Simulation summary

formula & space group & method & volume [Å³ per atom] \\
\hline
Si3C & R-3m, #166 & GFN1-xTB (tight binding) & 16 \\
SrRh2B2N & I4/mmm, #139 & r2SCAN meta-GGA & 13 \\